Calculated properties

Compound & Theory & Result \\
\hline
I4/mcm Ta$_{5}$Si$_{3}$(101) on I4/mmm TiGa$_{3}$(112), fit 2 & r2SCAN+rVV10 & work of separation 3.52 J/m²; shortest distance across 2.55 Å; contact potential -0.234 eV \\
GaAsSb (12.5% Sb)/AlGaAs (68.75% Al), pseudomorphic on GaAs(001) & HSE06 + SOC & electron barrier from the first layer into the second 0.285 eV; hole barrier from the first layer into the second 0.612 eV; calculated first layer's gap 1.06 eV; calculated second layer's gap 1.95 eV \\